DFT results

Task: estimate the r2SCAN result for Rb2PuO5 [P4/mmm].
Answer: total magnetic moment per atom 0.25 μB/atom

Task: estimate the r2SCAN+rVV10 result for SrZrBi3 intermetallic [Pbcm, #57].
Answer: ωp 3.60 eV, root-mean-square Fermi velocity 5.01 ×10⁵ m/s, ρλ 24.6 ×10⁻¹⁶ Ω m², ωp,min 0.74 eV, maximum plasma energy ħω_p 4.64 eV and resistivity–mean free path product along the best axis 15.8 ×10⁻¹⁶ Ω m²

Q: What does r2SCAN give for yttrium platinum indium germanide (Y2Pt4InGe3) [P-4m2, #115]?
A: The mean atoms-in-molecules (AIM) basin volume for Y is 15.6 Å3, the mean atoms-in-molecules (AIM) basin volume for Pt is 23.4 Å3, the mean atoms-in-molecules (AIM) basin volume for In is 17.2 Å3 and the mean atoms-in-molecules (AIM) basin volume for Ge is 16.0 Å3.

Q: What does r2SCAN+rVV10 give for cesium gold sulfide (CsAuS3) [C2/c, #15]?
A: The energy above the ground-state hull is 0.0 meV atom⁻¹, the cohesive energy is 3.34 eV atom⁻¹, the volumetric mass density is 5.03 g cm⁻³ and the DFT+SOC formation energy is -0.571 eV atom⁻¹.